Computed values

According to rev-vdW-DF2, CH3Cl adsorbed on Al-terminated NiAl(100) (remark: this method missed its lab check on binding energies) has a Gibbs adsorption energy within the harmonic approximation at 200 °C and 10 Pa of 0.59 eV, a Gibbs adsorption energy within the harmonic approximation at 300 °C and 10 Pa of 0.80 eV and a Gibbs adsorption energy within the harmonic approximation at 400 °C and 10 Pa of 1.01 eV.
According to r2SCAN+rVV10//rev-vdW-DF2, CH3N(ads) on RuAl(110) with Al/Ru termination (remark: the same calculation in rev-vdW-DF2 missed its lab check; the slab's lower magnetic state isn't used) has an energy of formation from CH4(g), NH3(g) and H2(g) of 0.19 eV.